| compound | space group | system | method | calculated bandgap energy [eV] |
|---|---|---|---|---|
| TiNbZn4 | F-43m | -4.5% biaxial strain in the (001) plane | r2SCAN | 0.00 |
| Ni4Fe2SeS3 | Cm | - | r²SCAN+rVV10 | 0.00 |